First-principles data

r2SCAN run on Tl2Al2P2SbAs (Pmm2), 1 + 1 superlattice finished: mean interatomic distance between antimony and its 4 nearest neighbouring atoms = 2.642 Å
r2SCAN run on AgIn3SbAsSe2 (Pm, no. 6), 2/2 superlattice finished: mean interatomic distance between antimony and its 4 nearest neighbouring atoms = 2.789 Å, mean interatomic distance between arsenic and its 4 nearest neighbouring atoms = 2.658 Å